| Crystal | System | Method | Remark | Bader atomic charge q(Si) in the electronic ground state [e] | Bader charge on core-ionised Si, counting the hole's positive charge [e] |
|---|---|---|---|---|---|
| dried a-SiO₂ with strained, exposed Si atoms and 1.4 free OH groups per nm² | surface Si atom (bonded to 4 O, and to N of the adsorbate; 1.5 Å below the adsorbate-free surface's top heavy atom) beside intact adsorbed NMe3, adsorption density 0.69 nm⁻² | r2SCAN on r2SCAN+rVV10 geometries | one small patch, and a learned potential made the glass; the surface is metastable, as it has a lower form | 3.20 | 3.23 |